Simulation summary

According to transition-state theory on r2SCAN+rVV10, a single Zr adatom at a square-microfacet (A-type) step on the Cu(111) surface (remark: this method missed its lab check on barriers; the adatom is metastable, as it's lower once it enters or rearranges the surface) has a step-edge diffusion hop rate per path along the lower side of the step at 25 °C of 1.5e+09 s⁻¹, a step-edge diffusion hop rate per path along the lower side of the step at 100 °C of 6.7e+09 s⁻¹, a step-edge diffusion hop rate per path along the lower side of the step at 250 °C of 3.6e+10 s⁻¹ and a step-edge diffusion hop rate per path along the lower side of the step at 400 °C of 9e+10 s⁻¹.
At the transition-state theory on r2SCAN+rVV10 with PBEsol's prefactor level, Rh/Hf(0001) (single adatom, B step, triangular microfacet) (remark: this method missed its lab check on barriers; the slab's magnetism may be an artefact; only a scale, as the barrier is under 3 kT) shows a step-edge diffusion hop rate per path along the lower side of the step at 400 °C of 1.3e+11 s⁻¹.
At the transition-state theory on RPBE with PBEsol's prefactor level, a single Pt adatom at a densely packed step edge of V(110) (remark: the same calculation in r2SCAN+rVV10 missed its lab check on barriers) shows a step-edge diffusion hop rate per path along the lower side of the step at 25 °C of 120000 s⁻¹, a step-edge diffusion hop rate per path along the lower side of the step at 100 °C of 3.4e+06 s⁻¹, a step-edge diffusion hop rate per path along the lower side of the step at 250 °C of 1.4e+08 s⁻¹ and a step-edge diffusion hop rate per path along the lower side of the step at 400 °C of 1.1e+09 s⁻¹.
At the transition-state theory on r2SCAN+rVV10 with PBEsol's prefactor level, In/Ru(0001) (single adatom, B step, triangular microfacet) (remark: this method missed its lab check on barriers; the slab's magnetism may be an artefact) shows a step-edge diffusion hop rate per path along the lower side of the step at 25 °C of 1e+07 s⁻¹, a step-edge diffusion hop rate per path along the lower side of the step at 100 °C of 1.2e+08 s⁻¹, a step-edge diffusion hop rate per path along the lower side of the step at 250 °C of 1.8e+09 s⁻¹ and a step-edge diffusion hop rate per path along the lower side of the step at 400 °C of 8.3e+09 s⁻¹.
At the transition-state theory on PBEsol level, a single Ag adatom at a square-microfacet (A-type) step on the Rh(111) surface (remark: the same calculation in r2SCAN+rVV10 missed its lab check on barriers) shows a step-edge diffusion hop rate per path along the lower side of the step at 25 °C of 8.8e+06 s⁻¹, a step-edge diffusion hop rate per path along the lower side of the step at 100 °C of 1.1e+08 s⁻¹, a step-edge diffusion hop rate per path along the lower side of the step at 250 °C of 2.1e+09 s⁻¹ and a step-edge diffusion hop rate per path along the lower side of the step at 400 °C of 1e+10 s⁻¹.
According to transition-state theory on r2SCAN+rVV10 with PBEsol's prefactor, Hf/Ti(0001) (single adatom, B step, triangular microfacet) (remark: this method missed its lab check on barriers; the adatom is metastable, as it's lower once it enters or rearranges the surface) has a step-edge diffusion hop rate per path along the lower side of the step at 25 °C of 48000 s⁻¹, a step-edge diffusion hop rate per path along the lower side of the step at 100 °C of 1.6e+06 s⁻¹, a step-edge diffusion hop rate per path along the lower side of the step at 250 °C of 8.2e+07 s⁻¹ and a step-edge diffusion hop rate per path along the lower side of the step at 400 °C of 7.4e+08 s⁻¹.
At the transition-state theory on RPBE with r2SCAN+rVV10's prefactor level, a single Mo adatom at a square-microfacet (A-type) step on the Al(111) surface (remark: the same calculation in r2SCAN+rVV10 missed its lab check on barriers; the adatom is metastable, as it's lower once it enters or rearranges the surface) shows a step-edge diffusion hop rate per path along the lower side of the step at 25 °C of 4100 s⁻¹, a step-edge diffusion hop rate per path along the lower side of the step at 100 °C of 280000 s⁻¹, a step-edge diffusion hop rate per path along the lower side of the step at 250 °C of 3.4e+07 s⁻¹ and a step-edge diffusion hop rate per path along the lower side of the step at 400 °C of 4.8e+08 s⁻¹.
According to transition-state theory on RPBE with PBEsol's prefactor, a single Ir adatom at a square-microfacet (A-type) step on the Pd(111) surface (remark: the same calculation in r2SCAN+rVV10 missed its lab check on barriers; the adatom is metastable, as it's lower once it enters or rearranges the surface; functionals disagree on its spin; the slab's magnetism may be an artefact) has a step-edge diffusion hop rate per path along the lower side of the step at 25 °C of 9.5 s⁻¹, a step-edge diffusion hop rate per path along the lower side of the step at 100 °C of 2000 s⁻¹, a step-edge diffusion hop rate per path along the lower side of the step at 250 °C of 870000 s⁻¹ and a step-edge diffusion hop rate per path along the lower side of the step at 400 °C of 2.5e+07 s⁻¹.